First-principles data

tantalum niobium carbide Ta₂NbC₃ [C2/m] by SevenNet-l3i5 (machine-learned potential) => minimum optical phonon frequency ω_min at the Γ point (imaginary modes negative) 62.86 cm^-1
intermetallic ZnGaAl [R-3m] by PET-OMat-S (machine-learned potential) => minimum optical phonon frequency ω_min at the Γ point (imaginary modes negative) 24.95 cm^-1
TiNbAl6 [Cmmm] by r2SCAN => minimum optical phonon frequency ω_min at the Γ point (imaginary modes negative) 169.9 cm^-1
In₈O₈STe₃ [P4/mmm] by PBEsol => minimum optical phonon frequency ω_min at the Γ point (imaginary modes negative) -115.8 cm^-1
Zn₃CdS₃Se [P3m1] by vdW-DF => minimum optical phonon frequency ω_min at the Γ point (imaginary modes negative) 42.16 cm^-1
PbCd₂SSe₂ [I-4m2] by SevenNet-l3i5 (machine-learned potential) => minimum optical phonon frequency ω_min at the Γ point (imaginary modes negative) 24.74 cm^-1
hafnium cobalt palladium silicide HfCoPdSi₂ [I-4m2] by MACE-MPA-0 (machine-learned potential) => minimum optical phonon frequency ω_min at the Γ point (imaginary modes negative) 88.11 cm^-1
Ge₃S₂Te [P-3m1] by r2SCAN => minimum optical phonon frequency ω_min at the Γ point (imaginary modes negative) -151.8 cm^-1
Al₃AsSb₂ [P3m1], (10-10) plane strained biaxially by -3% by PBEsol => minimum optical phonon frequency ω_min at the Γ point (imaginary modes negative) 37.57 cm^-1
lead germanide PbGe₇ [P3m1] by PBEsol => minimum optical phonon frequency ω_min at the Γ point (imaginary modes negative) 28.81 cm^-1
Ga₃InSeS₃ [P3m1], (0001) plane strained biaxially by +1.6% by PBE+D3(BJ) => minimum optical phonon frequency ω_min at the Γ point (imaginary modes negative) 18.71 cm^-1
HfGeO₄ (hafnium germanate) [P-42₁m] by PBEsol => minimum optical phonon frequency ω_min at the Γ point (imaginary modes negative) 91.22 cm^-1, ε∞ (isotropic average) 4.715, long-wavelength index of refraction (isotropic average) 2.171, birefringence Δn (ne − no) 0.117
HfSi₄C₅ [I-4] by r2SCAN => minimum optical phonon frequency ω_min at the Γ point (imaginary modes negative) 207.7 cm^-1, ε∞ (isotropic average) 8.503, long-wavelength index of refraction (isotropic average) 2.916
CoAl7 [Cmmm] by EAM (force field) => minimum optical phonon frequency ω_min at the Γ point (imaginary modes negative) 116.7 cm^-1
CdI2-type magnesium bromide [P-3m1] by LDA => minimum optical phonon frequency ω_min at the Γ point (imaginary modes negative) 97.65 cm^-1
tantalum niobium nitride TaNbN₂ [Imm2] by SevenNet-l3i5+D3(BJ) (machine-learned potential) => minimum optical phonon frequency ω_min at the Γ point (imaginary modes negative) 129.3 cm^-1
InS (indium monosulfide), nanosheet, fixed InSe cell by PET-OMAD-S+D3(BJ) (machine-learned potential) => minimum optical phonon frequency ω_min at the Γ point (imaginary modes negative) 41.99 cm^-1
CdHgS2 [P3m1], +2% uniaxial strain along [0001], other dimensions held by Stillinger-Weber (force field) => minimum optical phonon frequency ω_min at the Γ point (imaginary modes negative) 73.76 cm^-1
magnesium zinc oxide MgZnO₂ [R-3m] by PBEsol+D3 => minimum optical phonon frequency ω_min at the Γ point (imaginary modes negative) 125.8 cm^-1
GeBi₄Te₇ [P-3m1] by GFN1-xTB (tight binding) => minimum optical phonon frequency ω_min at the Γ point (imaginary modes negative) -152.5 cm^-1
Ge₃Si [C2/m], (001) plane strained biaxially by -3%, remaining dimensions unchanged by PBEsol => minimum optical phonon frequency ω_min at the Γ point (imaginary modes negative) 30.90 cm^-1
indium gallium aluminum oxide In₂GaAlO₆ [P-6m2], (0001) plane strained biaxially by +0.5% by PBE => minimum optical phonon frequency ω_min at the Γ point (imaginary modes negative) 85.36 cm^-1, ε∞ (isotropic average) 4.309
Ru₂Hf₂AsP [P-6] by SevenNet-0 (machine-learned potential) => minimum optical phonon frequency ω_min at the Γ point (imaginary modes negative) 34.77 cm^-1
GaB₃N₂P₂ [Imm2], (010) plane strained biaxially by -0.8% by GFN1-xTB (tight binding) => minimum optical phonon frequency ω_min at the Γ point (imaginary modes negative) -63.67 cm^-1